Calculated properties

crystal  system  theory  remark  result
clean diamond C(100)(2×1), symmetric-dimer reconstruction  Cl atom (bonded to Hf, and to C of the surface) of intact adsorbed HfCl4, surface coverage 0.99 nm⁻²  PBEsol ΔSCF on r2SCAN+rVV10 geometries  not checked against measurements; a lower magnetic state wasn't used  Cl 2p3/2 binding energy shift relative to Cl bonded to Hf in gas-phase HfCl<sub>4</sub> -0.36 eV
glassy HfO<sub>2</sub>  reaction Hf-O + H2S → Hf-SH + H-O of one molecule with one Hf-O bond, attack at the Hf of one HfO7 unit, 2.48 Å bond taken as typical, leaving O shared by 3 Hf at 96° and 138° to this bond  PBE0-D3(BJ) on r2SCAN+rVV10 geometries  the same calculation in r2SCAN+rVV10 missed its lab check on reaction energies; a learned potential made the glass; other bonds change too; the search is unsure in glasses with a metal; the molecule falls apart with no barrier; the attacked bond doesn't fully break; includes a lasting rearrangement of the glass  E(product) − E(empty glass) − E(free molecule) 1.87 eV